First-principles data

* tritin tetraoxide (P2₁/c), +3.6% (100) biaxial strain: r²SCAN+rVV10 energy relative to the unstrained structure 20.75 meV/atom, ⟨σ_∥⟩ (tension positive) 5.366 GPa
* zirconium(IV) selenide (R3̄m), +0.75% (0001) biaxial strain: r²SCAN+D3(BJ) energy relative to the unstrained structure 1.171 meV/atom, ⟨σ_∥⟩ (tension positive) 0.981 GPa
* Zn₃S₂Te (P3m1), -1.5% (0001) biaxial strain: Stillinger-Weber (force field) energy relative to the unstrained structure 7.139 meV/atom, ⟨σ_∥⟩ (tension positive) -3.386 GPa
* BaCN2 (R-3m), +1% biaxial strain in the (0001) plane: PET-OMat-S (machine-learned potential) energy relative to the unstrained structure 0.859 meV/atom, ⟨σ_∥⟩ (tension positive) 0.686 GPa